A Se atom (bonded to 2 C) of gaseous diethylselenium (SeEt2) (isolated gas-phase molecule) was studied in r2SCAN+rVV10, where its Se–C bond length equals 1.96 Å.